crystal & symmetry & case & theory & remark & result \\
\hline
Re & P63/mmc & cleavage on the (10-11) plane, cut between atomic planes 1.75 Å apart & r2SCAN+rVV10 on r2SCAN geometries & not checked against measurements; in r2SCAN the structure is unstable, or nearly so, even before it's strained & relaxed work of separation W_sep in the 1×1 surface cell (both surfaces combined) 8.02 J m-2; ideal work of separation W_sep to create two unrelaxed surfaces 8.22 J m-2; rigid-block cohesive strength estimated at the separation of maximum traction in r2SCAN 50.8 GPa \\
CHF3 adsorbed on chlorinated monoclinic HfO2(-111), with 2.3 terminal Cl and 6.9 bridging Cl per nm² & - & coverage 0.76 per nm², intact & HSE06-D3//r2SCAN+rVV10 & not checked against measurements & energy of adsorption, negative when adsorption is favorable -0.23 eV \\